When Pt$_{2}$Al in Pmma is calculated with PET-OMAD-S (machine-learned potential), the volume is 14.4 Å³/atom.

We ran DFT-r2SCAN on Ti$_{5}$Ru$_{3}$ in Im$\bar{3}$m and found that its elastic constant C44 is 75.63 GPa, its largest spin moment on one atom is 1.272 μB, its Poisson's ratio (Hill average) is 0.299, its longitudinal speed of sound in a polycrystal is 6.401 km/s, its transverse speed of sound in a polycrystal is 3.424 km/s and its elastic Debye temperature is 461.9 K.